First-principles data

Crystal	Symmetry	System	Functional	Remark	γ<sub>surf</sub> [J/m^2]
tantalum tungsten molybdenum nitride Ta<sub>2</sub>WMo<sub>3</sub>N<sub>4</sub>	P4mm	(110) face, film thickness 8.5 Å	PBEsol	-	2.26
Mg<sub>3</sub>Y<sub>3</sub>Rh<sub>2</sub>Zn intermetallic	P-62m	(10-10) face, film thickness 6.4 Å	PBEsol	-	1.29
PtBi2	Pnnm	(010) surface, 10.2 Å film	SevenNet-l3i5 (machine-learned potential)	-	0.47
nickel germanide NiGe<sub>4</sub>	P4/nbm	(101) face, film thickness 7.6 Å	WC	doubtful: it includes the strain energy of another functional's geometry	0.74
HfZr3N2	Amm2	(010) surface, 15.2 Å film	LDA	doubtful: it includes the strain energy of another functional's geometry	2.53
Rb3Li2I5	Immm	(010) surface, 9.1 Å film	r2SCAN+D3(BJ)-ATM	doubtful: the cells may differ in a second way, such as a distortion that only some of them made, so their differences needn't come from the stated change	0.18
SrRhBi intermetallic	P2<sub>1</sub>/m	(100) face, film thickness 10.9 Å	SG4	doubtful: it includes the strain energy of another functional's geometry	0.50
rubidium potassium bismuth oxide RbKBi<sub>2</sub>O<sub>4</sub>	C2	(100) face, film thickness 6.5 Å	HISS+SOC	doubtful: it includes the strain energy of another functional's geometry	0.36
SrCa4S5	C2/m	(100) surface, 17.5 Å film	HSE06	-	1.26
YAl intermetallic	Cmcm	(001) face, film thickness 6.6 Å	MACE-MPA-0 (machine-learned potential)	-	1.14
Au<sub>3</sub>SbBi<sub>2</sub>	Cmcm	(100) face, film thickness 6.8 Å	AM05	doubtful: it includes the strain energy of another functional's geometry	0.64
Pt5Au	P4/mmm	(110) surface, 9.9 Å film	LDA (VWN)	doubtful: it includes the strain energy of another functional's geometry	2.27
Ca<sub>8</sub>Y intermetallic	I4/mmm	(001) face, film thickness 8.2 Å	r2SCAN	-	0.53
Sc4ZnC2Bi	P-6m2	(11-20) surface, 6.7 Å film	r2SCAN+rVV10	doubtful: it includes the strain energy of another functional's geometry	1.37
barium strontium platinum oxide BaSrPtO<sub>3</sub>	C2/m	(100) face, film thickness 6.5 Å	AM05	doubtful: it includes the strain energy of another functional's geometry	0.57
CaGaAl2	Pnma	(001) surface, 11.3 Å film	TM	doubtful: it includes the strain energy of another functional's geometry	1.05